Simulation summary

Compound, Theory, "ωp,mid/ωp,max (principal values)", Flat-surface solar absorptance [%], Visible light transmittance of a film 200 nm thick [%], Plasmonic figure of merit −ε′/ε″ at 555 nm, Spectral reflectance at 555 nm [%], Difference in reflectivity between polarization directions at a wavelength of 555 nm [points]
Ni3Sn-type Rh3Mo, r2SCAN, 0.98, 32, 0.00, 0.01, 68, 8
fluorite-type CoSi2, r2SCAN, 1, 42, 1, 0.00, 25, 0